PBE run on monoclinic AsFe₃Ir₃P₂ (space group Pm, monoclinic) finished: mean distance between the Ir site and its first-shell neighbors = 2.722 Å
r2SCAN run on monoclinic GeIr₃Nb₃Si₂Sn (space group Pm, monoclinic) finished: mean distance between the Ir site and its first-shell neighbors = 2.534 Å